Simulation summary

According to HSE06@PBE, ZnTe (space group F-43m) (+2% uniaxial strain along [111]) has a theoretical bandgap of 2.1 eV. Experiment gives unstrained ZnTe (zinc blende, F-43m) a band gap of 2.25 eV. At the PET-OMAD-S (machine-learned potential) level, 6H-CSi (input structure: variant 1 in space group P63mc) shows a formation energy from the elements of -0.3 eV atom⁻¹. When it is measured, the formation enthalpy is -65.2 kJ/mol (6H, 298 K). According to r²SCAN, CHfNTi (space group P4/mmm) (remark: without LO-TO splitting) has a highest phonon wavenumber at q = 0 (without LO–TO splitting) of 638 cm⁻¹. At the r²SCAN level, hcp La (space group P63/mmc) (at 4 GPa) shows a resistivity–mean free path product in the basal plane of 9.217 10⁻¹⁶ Ω m² and an out-of-plane (c-axis) ρλ product of 6.936 10⁻¹⁶ Ω m².